Computed values

[r2SCAN+D3(BJ)-ATM] AgCuHgSiSe₄ (space group I-4) (remark: doubtful: the gap is so narrow that the bands may be inverted): conduction-band effective mass = 0.05 m₀
[rSCAN] YSc2InN4 (space group I4/mmm): conduction-band effective mass = 0.36 m₀
[mBEEF] ordered Mg₀.₂₅Cd₀.₂₅Zn₀.₅Se (space group P-42m): conduction-band effective mass = 0.16 m₀
[HSE] yttrium gold selenide (YAuSe₂) (space group C2/m) (remark: doubtful): conduction-band effective mass = 0.58 m₀